Simulation summary

CH4 on fluorinated bixbyite In2O3(111) (10.1 F/nm²), molecular adsorbate, areal density 0.56 nm⁻² by r2SCAN+rVV10 (remark: one of several forms of this termination) -> d_min(H_ads···In_surf), nonbonded 2.54 Å, largest-magnitude change in C-H bond length on adsorption (signed) 0.009 Å